cubic Y2O3 [Ia-3], H_i–N_O complex, charge -1, spin 1/2, about C1 symmetry, nucleus: Y with 6 O at 2.24 to 2.39 Å, 3.75 Å from the atom with the most spin by DD-PBE0 on HSE06 geometries (remark: hardly checked against measurements for such a metal; this charge is never the stable one; the orbital term is left out, and may be large; the isotropic part lacks core polarization) => ⁸⁹Y Fermi contact coupling a_iso -27.3 MHz, ⁸⁹Y dipolar hyperfine coupling constant T (A∥ = A_iso + 2T) -3.05 MHz
α-Al2O3 [R-3c], Y on Al's site next to Y on Al's site, charge -1, spin 1/2, about C1 symmetry, nucleus: Y with 7 O at 2.08 to 3.05 Å, part of the defect and with the most spin by DD-PBE0 on HSE06 geometries (remark: hardly checked against measurements for such a metal; the orbital term is left out, and may be large; the isotropic part lacks core polarization) => ⁸⁹Y Fermi contact coupling a_iso -84.3 MHz, ⁸⁹Y dipolar hyperfine coupling constant T (A∥ = A_iso + 2T) -7.60 MHz
hexagonal GeO2, point defect Y_Ge, charge +1, spin 1, about C1 symmetry, nucleus: Y with 7 O at 2.01 to 2.87 Å, part of the defect, 3.27 Å from the atom with the most spin by PBEsol on HSE06 geometries (remark: a lower, rearranged state exists; the ground state is unsure; the isotropic part lacks core polarization) => ⁸⁹Y Fermi contact coupling a_iso 3.37 MHz, ⁸⁹Y dipolar hyperfine coupling constant T (A∥ = A_iso + 2T) -0.05 MHz